{"compound": "Fe3CoMn2", "space_group": "C2/m", "method": "PBEsol", "remark": "doubtful", "shortest bond length from Fe to its first coordination sphere [angstrom]": 2.424, "longest Fe bond length in the first coordination shell [angstrom]": 2.473}